La3ZnCd (space group #63) by HSE06 → theoretical energy band gap 0.0 eV
NbAsP (space group #2) by HSE06 → theoretical energy band gap 0.0 eV
Bi2STeCl2 (space group #156), +2% [0001] uniaxial strain by rVV10 → theoretical energy band gap 0.9 eV
LiZnSbO4 (space group I-4) by r2SCAN+rVV10 → theoretical energy band gap 2.5 eV
SrMgZn2 (space group #160) by optPBE-vdW → theoretical energy band gap 0.0 eV
TiRh (space group #63) by r2SCAN → theoretical energy band gap 0.0 eV; vs expt.: TiRh (phase not stated): band gap 0 eV (a metal, no gap)
AcGaF6 (space group #166), under an applied pressure of 8 GPa by TASK → theoretical energy band gap 9.5 eV
α-KHF2 (space group I4/mcm) by LDA → theoretical energy band gap 7.3 eV
WPdPt (space group #63), (100) plane strained biaxially by +2.4% by LDA → theoretical energy band gap 0.0 eV
MgCd2Zn2Se5 (space group #160), same cell size and shape as MgCd2Zn2S5 by HSE06 → theoretical energy band gap 2.4 eV
LiAlS2 (space group I-42d) by optPBE-vdW → theoretical energy band gap 3.7 eV
Cu3AgIn (space group Cm), at 20 GPa by HSE06 → theoretical energy band gap 0.0 eV
CsRb3C4N4 (space group Fmm2) by r2SCAN → theoretical energy band gap 5.7 eV
RbKSe (space group F-43m) by LDA → theoretical energy band gap 1.9 eV
K2HgSe2 (space group #139) by evGW@r2SCAN → theoretical energy band gap 3.9 eV
Ge4Te4SSe3 (space group #8) by HSE06 → theoretical energy band gap 0.0 eV
InBN2 (space group P-4m2), -1.5% uniaxial strain along [001] by r2SCAN → theoretical energy band gap 1.2 eV
SrMgZn2Ga (space group Imm2) by HISS → theoretical energy band gap 0.0 eV
Ra2AsI (space group #166) by HSE06 → theoretical energy band gap 1.9 eV
Sr2Pd2SbAs (space group #12) by PBEsol → theoretical energy band gap 0.0 eV
Nb2Ti2C3 (space group #160) by HSE06 → theoretical energy band gap 0.0 eV
CdPb2S3 (space group Immm), on the lattice of MgPb2S3 by TASK → theoretical energy band gap 1.3 eV
Cs2NaInBr4 (space group #10), same cell size and shape as Cs2NaInI4 by TASK → theoretical energy band gap 5.0 eV
TaNb2Au6Pb3 (space group #65) by HSEsol → theoretical energy band gap 0.0 eV